- B₃Cr₂La₂ (R3̄m): DFT-r2SCAN net moment 0.00 μB per atom
- AsAuO₃ (Pnna): DFT-r2SCAN net moment 0.00 μB per atom
- BrCl₅Cs₂Sb (I4₁/amd): HSEsol net moment 0.00 μB per atom
- O₃Pt₂ (Cmmm): DFT-r2SCAN net moment 0.00 μB per atom
- AlMgN₃Sr₂ (P6₃mc): DFT-r2SCAN net moment 0.00 μB per atom
- O₆PtTi₂ (P4₂/mnm): DFT-r2SCAN net moment 0.00 μB per atom
- Co₁₄IrLa₃ (P6̄2m): DFT-r2SCAN net moment 1.27 μB per atom
- Bi₃HfPbPt₄Y₃ (P4̄m2): DFT-r2SCAN net moment 0.00 μB per atom
- Fe2Al5Ge3 (R-3m): DFT-r2SCAN net moment 0.46 μB per atom
- AuCuGe (P4/nmm): DFT-r2SCAN net moment 0.00 μB per atom
- Ba3B19O7 (Pmn21): DFT-r2SCAN net moment 0.00 μB per atom
- Fe₃Ge (I4/mmm): r2SCAN+rVV10 net moment 1.89 μB per atom [experiment: Fe3Ge (Ni3Sn type, P63/mmc): saturation moment per atom = 1.43 μB]
- GaInO₆V₂ (P6̄m2): r2SCAN+U (remark: the magnetic order is undecided) net moment 0.40 μB per atom
- Ba₂H₃LaO₆Ti₃ (P6₃/mmc): DFT-r2SCAN net moment 0.00 μB per atom
- InVO3 (P-1): r2SCAN+U net moment 0.00 μB per atom
- InLiPo₂ (P4̄m2): r2SCAN+rVV10 net moment 0.00 μB per atom
- Ir₃P₂Pt₂ (C2/m): r2SCAN+rVV10 net moment 0.00 μB per atom
- Ag₂Ba₂Bi₂PbTe₄ (P3̄m1): r2SCAN+rVV10 net moment 0.00 μB per atom
- Mn3Ni4Ge (P4/mmm): DFT-r2SCAN (remark: the magnetic order is undecided) net moment 1.76 μB per atom
- AgClF (P4₁): DFT-r2SCAN net moment 0.00 μB per atom
- BiNaO₄Sr (P4₁22): DFT-HSE06 net moment 0.00 μB per atom
- MnN₃Th (Pm3̄m): DFT-PBEsol net moment 0.00 μB per atom
- Au2RuMoO6 (Pm): DFT-r2SCAN (remark: the magnetic order is undecided) net moment 0.06 μB per atom
- Sb₃Te₇ (C2): r2SCAN+rVV10 net moment 0.00 μB per atom
- InZrSbO6 (Pnc2): r2SCAN+rVV10 net moment 0.00 μB per atom
- AgNa₇Pd₄SeTe₇ (Cm): r2SCAN+rVV10 net moment 0.00 μB per atom
- Co8(AsPO7)(P2O7)3 (P1): r2SCAN+U (remark: the magnetic order is undecided) net moment 0.00 μB per atom
- Sn3O2 (P4/nmm): r2SCAN+rVV10 net moment 0.00 μB per atom
- Ga3CrTe6 (P21/m): r2SCAN+rVV10 (remark: the magnetic order is undecided) net moment 0.30 μB per atom
- Ge₂Se₄Ta (P6₃/mmc): r2SCAN+rVV10 net moment 0.00 μB per atom
- GeTe₃W (P2/m): r2SCAN+rVV10 net moment 0.00 μB per atom
- FeO(OH)·H2O (P1): r2SCAN+U+rVV10 net moment 0.00 μB per atom